{"compound": "Ga3N2Sb", "space_group": "P3m1", "method": "PBE+SOC", "remark": "doubtful", "N(E) within ~0.4 eV of E_F [states/eV per atom]": 0.207}
{"compound": "Sb4SeS", "space_group": "Pc", "method": "rVV10", "N(E) within ~0.4 eV of E_F [states/eV per atom]": 0.478}
{"compound": "VMnAlC", "space_group": "No. 156", "system": "P3m1 order with 33% unlike pairs", "method": "DFT (r2SCAN)", "N(E) within ~0.4 eV of E_F [states/eV per atom]": 0.426, "spin polarization near the Fermi level [%]": -19.57, "maximum local spin moment [μB]": 2.589}
{"compound": "SbAlPAs", "space_group": "No. 156", "method": "DFT (PBEsol)", "N(E) within ~0.4 eV of E_F [states/eV per atom]": 0.311}
{"compound": "ZrMnCu2", "space_group": "No. 99", "method": "DFT (PBEsol)", "N(E) within ~0.4 eV of E_F [states/eV per atom]": 0.882, "spin polarization near the Fermi level [%]": -24.79, "maximum local spin moment [μB]": 3.299}
{"compound": "MoMn", "space_group": "No. 123", "method": "DFT (PBEsol)", "N(E) within ~0.4 eV of E_F [states/eV per atom]": 1.308, "maximum local spin moment [μB]": 0.867}
{"compound": "VSeTe", "space_group": "P-3m1", "system": "P-3m1 order with 25% unlike pairs", "method": "DFT (LDA)", "N(E) within ~0.4 eV of E_F [states/eV per atom]": 0.602, "spin polarization near the Fermi level [%]": -17.18, "maximum local spin moment [μB]": 0.968, "total energy with respect to the P-6m2 configuration with 30% unlike-atom pairs [meV/atom]": -21.63}
{"compound": "WN", "space_group": "P63mc", "system": "started as P63mc", "method": "RPBE", "N(E) within ~0.4 eV of E_F [states/eV per atom]": 0.385}
{"compound": "NbWSn2S8", "space_group": "No. 8", "system": "+3% uniaxial strain along [100]", "method": "PBE+D3(BJ)", "N(E) within ~0.4 eV of E_F [states/eV per atom]": 0.362, "ΔE vs. the undeformed cell [meV/atom]": 1.045, "uniaxial tensile stress (negative in compression) [GPa]": 0.685}
{"compound": "NbW3Se8", "space_group": "No. 187", "method": "GFN1-xTB (tight binding)", "N(E) within ~0.4 eV of E_F [states/eV per atom]": 0.292, "shear modulus (VRH average) [GPa]": 29.09, "E_VRH [GPa]": 74.03, "c11 [GPa]": 154.0, "c12 [GPa]": 28.31, "c13 [GPa]": 13.79}
{"compound": "Ge2GaSb3Te4Se4", "space_group": "Cm", "method": "DFT (r2SCAN)", "N(E) within ~0.4 eV of E_F [states/eV per atom]": 0.248}
{"compound": "CrN", "space_group": "No. 139", "system": "-4.5% biaxial strain in the (001) plane", "observed": "unstrained CrN (orthorhombic, Pnma): ordered moment = 2.4 μB (for Cr)", "method": "DFT (r2SCAN)", "N(E) within ~0.4 eV of E_F [states/eV per atom]": 0.362, "maximum local spin moment [μB]": 2.470}
{"compound": "Pt2NiAg2Cu7", "space_group": "Pmmm", "method": "DFT (PBEsol)", "remark": "doubtful", "N(E) within ~0.4 eV of E_F [states/eV per atom]": 0.471}
{"compound": "L11 PtPd", "method": "rSCAN", "remark": "doubtful", "N(E) within ~0.4 eV of E_F [states/eV per atom]": 1.535}
{"compound": "TiNi4As2", "space_group": "No. 136", "system": "+3% uniaxial strain along [110]", "method": "DFT (PBEsol)", "N(E) within ~0.4 eV of E_F [states/eV per atom]": 0.823, "ΔE vs. the undeformed cell [meV/atom]": 5.466, "uniaxial tensile stress (negative in compression) [GPa]": 4.586}
{"compound": "Hf4S5Te3", "space_group": "No. 6", "method": "DFT (LDA)", "N(E) within ~0.4 eV of E_F [states/eV per atom]": 0.163}
{"compound": "HfZrN2", "space_group": "No. 187", "system": "P-6m2 order with 17% unlike pairs", "method": "MS2", "remark": "doubtful: the k-mesh, or the interpolation on it, may be too coarse", "N(E) within ~0.4 eV of E_F [states/eV per atom]": 0.256}
{"compound": "Ti4W3IrSi8", "space_group": "No. 6", "system": "at 12 GPa", "method": "rSCAN", "remark": "doubtful: it relaxed to a cell whose proportions differ from the given one's by over 8%", "N(E) within ~0.4 eV of E_F [states/eV per atom]": 0.551}
{"compound": "HfZr3Mo2N6", "space_group": "P-3m1", "system": "+1% biaxial strain in the (11-20) plane, other dimensions held", "method": "DFT (PBEsol)", "N(E) within ~0.4 eV of E_F [states/eV per atom]": 0.425, "ΔE vs. the undeformed cell [meV/atom]": 4.765, "average in-plane stress (σ_xx + σ_yy)/2 (tensile > 0) [GPa]": 6.900}
{"compound": "Hf3Zr3CN5", "space_group": "Cm", "method": "DFT (PBE)", "N(E) within ~0.4 eV of E_F [states/eV per atom]": 0.259}
{"compound": "Si7C4Ge3", "space_group": "No. 160", "system": "at 1.5 GPa", "method": "rev-vdW-DF2", "N(E) within ~0.4 eV of E_F [states/eV per atom]": 0.238}
{"compound": "Ir2Ni6TiSi3", "space_group": "No. 6", "method": "DFT (LDA)", "N(E) within ~0.4 eV of E_F [states/eV per atom]": 0.473}
{"compound": "Ni5AgIn6", "space_group": "No. 47", "system": "+1.5% shear strain between [100] and [010]", "method": "DFT (r2SCAN)", "N(E) within ~0.4 eV of E_F [states/eV per atom]": 0.502}
{"compound": "SnSi5C4Ge2", "space_group": "P3m1", "system": "-1.5% biaxial strain in the (10-10) plane", "method": "GFN1-xTB (tight binding)", "N(E) within ~0.4 eV of E_F [states/eV per atom]": 0.080, "ΔE vs. the undeformed cell [meV/atom]": 5.698, "average in-plane stress (σ_xx + σ_yy)/2 (tensile > 0) [GPa]": -4.189}
{"compound": "Ta2MoSe8", "space_group": "Cmmm", "method": "DFT (PBEsol)", "N(E) within ~0.4 eV of E_F [states/eV per atom]": 0.583}
{"compound": "RuCoNi2Si8", "space_group": "No. 10", "method": "DFT (PBE)", "N(E) within ~0.4 eV of E_F [states/eV per atom]": 0.255}
{"compound": "TiMoS5", "space_group": "No. 31", "system": "at 3 GPa", "method": "DFT (PBE)", "N(E) within ~0.4 eV of E_F [states/eV per atom]": 0.582}
{"compound": "TiIr3Al8", "space_group": "Cmmm", "method": "SCAN", "N(E) within ~0.4 eV of E_F [states/eV per atom]": 0.336}
{"compound": "TiMo3Se4Te4", "space_group": "No. 156", "system": "+2% biaxial strain in the (0001) plane", "method": "SCAN", "N(E) within ~0.4 eV of E_F [states/eV per atom]": 0.278}
{"compound": "BaCuF4", "space_group": "No. 36", "method": "PBE+U", "N(E) within ~0.4 eV of E_F [states/eV per atom]": 0.254}
{"compound": "RuCo2PtSi8", "space_group": "No. 47", "system": "at 12 GPa", "method": "DFT (r2SCAN)", "N(E) within ~0.4 eV of E_F [states/eV per atom]": 0.261}
{"compound": "RuPtIr4Si6", "space_group": "No. 121", "method": "DFT (PBEsol)", "N(E) within ~0.4 eV of E_F [states/eV per atom]": 0.537}